{"compound": "methyl-terminated amorphous SiO2 with residual OH (2.8 Si-CH3 and 1.4 OH per nm²), a model of SiOCH", "system": "reaction O-H* + Ru(PhEt)(Et-chd) → O-Ru(PhEt)(Et-chd·H)* (Ru(PhEt)(Et-chd) = (1-ethyl-1,4-cyclohexadiene)(ethylbenzene)ruthenium) at a full inhibitor layer of butylphosphonic acid (bound by BuPO3H2 + OH* → PC4H10O3* + H2O; 0.7 per nm²), 1.45 nm² periodic slab, gas held at 10 Pa", "method": "transition-state theory on r2SCAN+rVV10", "remark": "not checked against measurements; one patch of a glass that a learned potential made; the slab may have a lower form; with estimated vibrations", "Arrhenius activation energy of the reaction from the adsorbed state at 250 °C [eV]": 1.83, "log10 of the forward prefactor in s⁻¹ at 250 °C, with the adsorbed state as the initial state": 12.6, "lg(k/s⁻¹) for the reaction starting from the adsorbed state, 250 °C": -5.0, "log10 of the rate constant of the reverse reaction in s⁻¹ at 250 °C": 5.0, "log10 of the forward turnover frequency in s⁻¹ at 250 °C, neglecting the reverse reaction": -12.6}
{"compound": "gaseous ZrCp2Me", "system": "name: bis(cyclopentadienyl)(methyl)zirconium", "method": "ωB97M-V//ωB97X-D3(BJ)", "positive-ion energy change on relaxing from the neutral's geometry [eV]": -0.07}
{"compound": "dissociative attachment of a free electron to TiClBr (gas phase, products TiCl⁻ and Br)", "method": "ωB97M-V//ωB97X-D3(BJ)", "remark": "not checked against measurements", "thermochemical threshold E_th(0 K) [eV]": 3.13}
{"compound": "gas-phase reaction Ga(NEtMe)3 → Ga(NHMe)(NEtMe)2 + C2H4", "method": "transition-state theory on CCSD(T)//PBE0-D3(BJ)", "remark": "not checked against measurements", "lg(k∞/s⁻¹) at T = 200 °C": -16.5, "lg(k∞/s⁻¹) at T = 300 °C": -11.3, "lg(k∞/s⁻¹) at T = 400 °C": -7.6}